trigonal Ra2ZnF6 [#164]; DD-PBE0; calculated minimum direct energy gap 10.19 eV
monoclinic Rb2Li2GeO4 [#12], in the Rb2Li2PbO4 lattice; DFT-r2SCAN; calculated minimum direct energy gap 2.553 eV
weberite-type La3TaO7 [Cmcm], -3% uniaxial strain along [010], other dimensions held; r2SCAN0+SOC; calculated minimum direct energy gap 5.959 eV [lab value: unstrained La3TaO7 (orthorhombic weberite, Cmcm): band gap = 4.6 eV]
trigonal RbMgSbI6 [#149], at a pressure of 6 GPa; RS-DDH; calculated minimum direct energy gap 3.135 eV